Computed values

Crystal  Symmetry  Functional  Mean atomic volume [Å³/atom]
tetragonal Hg3Zn2Be5Te10  I-4  DFT (r2SCAN)  27.1
tetragonal Ti2GaGeSbTe  P-4m2  DFT (r2SCAN)  19.2
triclinic Ti4Sn14IrSbO40  P-1  r²SCANh  11.6
monoclinic Pb3HfO8  P2/c  hybrid DFT (HSE06)  13.2
cubic CuAuBe4  F-43m  DFT (r2SCAN)  9.8
cubic boron antimonide  -  hybrid DFT (HSE06)  17.8
monoclinic Cu2Al2Si5Se10  C2  r²SCAN+rVV10  24.4
L21 Ni2MnSi  -  DFT (r2SCAN)  11.3
Li3CaMgPN4  P21/m  HSEsol  9.8
cubic BaPb6Cu2S8  P4_332  DFT (r2SCAN)  25.6
monoclinic BiInF8  C2  HSE06+D3  15.1
hexagonal Ti12Ga5C6Te  P-6m2  DFT (PBEsol)  13.6